Calculated properties

formula, case, method, remark, reaction energy ΔEr (EFS − EIS) [eV]
a Si dangling bond (backed by three Si) near the interface of HfO2 on Si(001), "0.7 Å into the Si from interface 2, the lower (001) face of Si against HfO2, total charge 0, reaction: Si-Cl + H2O → Si-OH + HCl", DFT (r2SCAN), one path at one site in one model; an end point may not be fully relaxed; the path dips below its end; not checked against measurements, -0.40